Computed values

the gas-phase protolysis SiH(CH3)2(N(CH3)2) + H2 → SiH2(CH3)(N(CH3)2) + CH4 / ωB97X-D3(BJ) / reaction entropy at 298 K and 1 bar: 15.5 J/(mol K) / zero-point contribution to the reaction enthalpy: 15.7 kJ/mol
acidic W–O hydrolysis (cluster: WO2(OH)-OWO2OH, model for: WO3, etchant: aq. H3O⁺), no additional explicit H2O molecules, 1 mol/L etchant, hydrolytic route / B3LYP-D4/C-PCM (remark: this method missed its lab check; rough, as its top isn't a saddle; the metal has fewer neighbors than in many solids, so may react far more easily than its film; the metal may hold too few waters; with so few waters the barrier may be far off; ωB97M-V's barriers on metals are below measured ones; forms with a further bridge, which can be much lower, were left out) / Gibbs energy rise at 25 °C (between the two points that set ωB97M-V's barrier): 36.5 kJ/mol
the reaction SiH3CH3* → SiH2CH3* + H* on Ni/Si-terminated NiSi(111) precovered with 5.2 CH3 per nm², 1.16 nm² cell / harmonic transition-state theory on RPBE//rev-vdW-DF2 (remark: any barrier to entering the layer is left out; DFT didn't follow the whole path) / log10 of the reaction probability per collision from the gas (300 °C, if the layer doesn't block it): -15.6
monoclinic zirconium dioxide, Mn incorporated on the Zr sublattice, charge +1, spin 2, about C1 symmetry, nucleus: O with 3 Zr at 2.05 to 2.19 Å, 4.1 Å from the atom with the most spin / PBEsol on HSE06 geometries / isotropic ¹⁷O hyperfine coupling a: -1.17 MHz / axial ¹⁷O hyperfine coupling b (A∥ = a + 2b): -2.34 MHz / quadrupole coupling eQVzz/h of ¹⁷O: 0.82 MHz / net spin on the atom (in its Voronoi cell): 0.057 electrons
interstitial H in the HfO2/Si(001) interface region, 0.8 Å into the amorphous HfO2 from interface 2, the lower (001) face of Si against HfO2, bonded to 1 O at charge +1, bonded to 2 Hf at charge -1 / HSE06 hybrid DFT (remark: one site in one model; one charge is only metastable; its rebonding leaves an atom further out short of a bond; this method missed its lab check) / transition level above valence band of Si (+1/0): 2.12 eV / transition level below conduction band of Si (+1/0): -0.99 eV / transition level above valence band of amorphous HfO2 (+1/0): 4.96 eV / transition level below conduction band of amorphous HfO2 (+1/0): 0.60 eV
a-GaZnO (Ga:Zn = 1:1), O atom (of a hydroxyl; neighbours Zn at 1.96 Å (which has 3 O), Zn at 2.13 Å (4 O), Zn at 2.25 Å (4 O); H at 0.984 Å; 0.98 Å from the defect) at an O vacancy holding two H (charge +2; as one H on metal and a hydroxyl; the missing O was bonded to 1 Ga and 2 Zn; nearest metals Ga at 1.7 Å, Zn at 2.1 Å, Zn at 2.1 Å, Zn at 2.9 Å and Zn at 3.8 Å) / r2SCAN meta-GGA (remark: not checked against measurements; a learned potential made the glass; without the cell's charged background, about 0.2 eV higher per unit of positive charge; with the core hole its sign may differ) / initial-state O 1s binding-energy shift (relative to its element's mean in the defect-free film): 1.31 eV / initial-state O 1s binding-energy shift (relative to the same atom without the defect): 2.11 eV
orthorhombic antimony triselenide, Al incorporated on the Sb sublattice, Wyckoff 4c, CN = 5 (Se), d_avg = 2.84 Å / DD-RSH-CAM (remark: a further charge may be stable) / only stable charge: 0.00 e
adsorbate-free Rh(111) surface, ordered monolayer of the carboxylic acid C12H24O2 (R-COOH → RCOO* + ½ H2, R = undecyl), 5.36 molecules/nm², 1 per cell / optB88-vdW on rev-vdW-DF2 geometries (remark: not checked against measurements) / reaction energy per molecule (from the uncoated surface and the gas, negative if favourable): -2.13 eV
α-cristobalite SiO2(101) slab with 4.9 single Si–OH groups per square nanometer of surface, reaction O-ZrI3* + H2O → O-ZrI2(OH)* + HI (co-reactant's ligand exchange; following O-H* + ZrI4 → O-ZrI3* + HI; the grafted Zr is bonded to one O and one OH of the surface), in-plane supercell area of 1.63 nm² / r²SCAN+rVV10 / lower bound on the transition state's imaginary frequency: 733 cm-1
Zr in place of one Ni atom 1.7 Å below the ferromagnetic Ni(100) surface / r²SCAN+rVV10 on rescaled rev-vdW-DF2 geometries (remark: the same calculation in rev-vdW-DF2 missed its lab check on pure metals) / substitution energy (Zr taken from solid Zr, Ni returned to ferromagnetic solid Ni): -0.70 eV / segregation energy (from the like site 5.2 Å deep, negative if this site is favored): -0.19 eV
beta-gallium(III) oxide in C2/m, As incorporated on the Ga sublattice, 4-fold O-coordinated Ga site, mean distance 1.84 Å, total magnetic moment 0 μB for q = +2 and 1 μB for q = +1 / HSE06 hybrid DFT (remark: one charge is never the lowest (negative U); from an extrapolated curve; such barriers missed their lab check, and real ones can be far lower) / classical capture barrier from the configuration-coordinate curves (electron capture at charge +2): 0.22 eV / Marcus capture barrier (electron capture at charge +2): 0.23 eV
ordered Ga0.125Al0.875N in Cm, Bi incorporated on the Al sublattice, ordered alloy, Wyckoff position 4b, coordinated by 4 N at an average distance of 1.89 Å / HSE06 hybrid DFT / zero phonon line (electron capture at charge +1): 2.66 eV / relaxation energy (electron capture at charge +1): 0.68 eV / mean phonon energy (electron capture at charge +1): 82 meV / lower bound on the Huang Rhys factor (electron capture at charge +1): 8.3 / classical barrier to nonradiative capture (electron capture at charge +1): 1.43 eV / emission peak if radiative (electron capture at charge +1): 1.97 eV